HSE06 on r2SCAN geometries run on a-InGaZnO (In:Ga:Zn = 2:3:1), O atom (bonded to 1 In and 2 Ga; 3.38 Å from the defect) at interstitial H (charge -1; as a hydroxyl; nearest metals Ga at 2.3 Å, In at 2.7 Å, In at 2.8 Å, In at 3.1 Å and Ga at 3.2 Å) (remark: such values missed their lab check; a learned potential made the glass; it may ionize in a larger cell; metals trap two of the electrons, and in HSE06 such forms are almost never as stable as charge +1) finished: ¹⁷O C_Q = 4.14 MHz
r2SCAN with semicore states run on amorphous In-Ga-Zn oxide (In:Ga:Zn = 1:2:1), O atom (bonded to 2 Ga and 1 Zn at 1.85 to 1.95 Å), defect-free, quenched sample 5 (remark: such values missed their lab check; a learned potential made the glass) finished: ¹⁷O C_Q = 5.34 MHz
HSE06 on r2SCAN geometries run on amorphous gallium zinc oxide with an atomic Ga:Zn ratio of 2:1, O atom (bonded to 3 Ga and 1 Zn; 3.05 Å from the defect) at an O vacancy (charge 0; the missing O was bonded to 2 Ga and 1 Zn; nearest metals Ga at 1.4 Å, Ga at 1.5 Å, Zn at 2.1 Å, Zn at 3.1 Å and Ga at 3.1 Å) (remark: such values missed their lab check; a learned potential made the glass) finished: ¹⁷O C_Q = -3.18 MHz
HSE06 on r2SCAN geometries run on amorphous indium gallium oxide with an atomic In:Ga ratio of 1:2, O atom (bonded to 2 In and 1 Ga; 3.27 Å from the defect) at an O vacancy (charge 0; the missing O was bonded to 1 In and 2 Ga; nearest metals Ga at 1.2 Å, In at 2.2 Å, Ga at 2.6 Å, Ga at 2.8 Å and Ga at 3.5 Å) (remark: such values missed their lab check; a learned potential made the glass; the sign means little, as η is near 1) finished: ¹⁷O C_Q = 4.47 MHz
DFT (r2SCAN) run on amorphous indium gallium oxide with an atomic In:Ga ratio of 2:1, O atom (bonded to 4 In; 3.59 Å from the defect) at interstitial H (charge -1; as a hydroxyl; nearest metals In at 2.8 Å, In at 2.8 Å, In at 3.0 Å, In at 3.0 Å and In at 3.2 Å) (remark: such values missed their lab check; a learned potential made the glass; metals trap two of the electrons, and in HSE06 such forms are almost never as stable as charge +1; includes a lasting rearrangement of the glass) finished: ¹⁷O C_Q = 2.57 MHz, asymmetry parameter of the nuclear quadrupole interaction = 0.47
HSE06 on r2SCAN geometries run on amorphous gallium zinc oxide with an atomic Ga:Zn ratio of 5:1, O atom (bonded to 3 Ga and 1 Zn; 3.74 Å from the defect) at interstitial H (charge -1; as H on metal; nearest metals Zn at 1.7 Å, Ga at 1.7 Å, Zn at 2.5 Å, Ga at 2.9 Å and Ga at 3.1 Å) (remark: such values missed their lab check; a learned potential made the glass; usually not the lowest form at this charge) finished: ¹⁷O C_Q = 3.68 MHz
LAK on r2SCAN geometries run on a-InGaZnO (In:Ga:Zn = 5:1:3), O atom (bonded to 1 In and 3 Zn; 3.88 Å from the defect) at interstitial H (charge -1; as a hydroxyl; nearest metals In at 2.5 Å, In at 2.5 Å, Zn at 2.5 Å, In at 2.6 Å and In at 2.7 Å) (remark: such values missed their lab check; a learned potential made the glass; it may ionize in a larger cell; metals trap two of the electrons, and in HSE06 such forms are almost never as stable as charge +1; includes a lasting rearrangement of the glass) finished: ¹⁷O C_Q = 3.87 MHz
LAK on r2SCAN geometries run on amorphous gallium zinc oxide with an atomic Ga:Zn ratio of 1:2, O atom (bonded to 3 Zn at 1.88 to 1.93 Å), defect-free, quenched sample 4 (remark: such values missed their lab check; a learned potential made the glass) finished: ¹⁷O C_Q = 4.64 MHz
DFT (r2SCAN) run on a-InGaZnO (In:Ga:Zn = 1:3:2), O atom (bonded to 2 Ga and 1 Zn; 2.20 Å from the defect) at an O vacancy (charge +2; the missing O was bonded to 1 In, 1 Ga and 2 Zn; nearest metals Ga at 1.9 Å, Zn at 2.3 Å, Zn at 2.3 Å, In at 2.8 Å and Zn at 3.4 Å) (remark: such values missed their lab check; a learned potential made the glass) finished: ¹⁷O C_Q = 5.26 MHz, asymmetry parameter of the nuclear quadrupole interaction = 0.63
r2SCAN with semicore states run on amorphous In2O3, O atom (bonded to 4 In at 2.12 to 2.28 Å) (the higher in coupling of 2 such), defect-free, quenched sample 7 (remark: such values missed their lab check; a learned potential made the glass) finished: ¹⁷O C_Q = 2.23 MHz
LAK on r2SCAN geometries run on amorphous indium zinc oxide with an atomic In:Zn ratio of 5:1, O atom (bonded to 4 In at 2.08 to 2.47 Å), defect-free, quenched sample 6 (remark: such values missed their lab check; a learned potential made the glass) finished: ¹⁷O C_Q = -3.09 MHz
LAK on r2SCAN geometries run on amorphous indium zinc oxide with an atomic In:Zn ratio of 2:1, O atom (bonded to 4 In; 3.50 Å from the defect) at interstitial H (charge -1; as a hydroxyl; nearest metals In at 2.4 Å, In at 2.5 Å, In at 2.6 Å, Zn at 2.6 Å and In at 2.9 Å) (remark: such values missed their lab check; a learned potential made the glass; the structure isn't a minimum in HSE06; it may ionize in a larger cell; metals trap two of the electrons, and in HSE06 such forms are almost never as stable as charge +1; includes a lasting rearrangement of the glass) finished: ¹⁷O C_Q = -2.57 MHz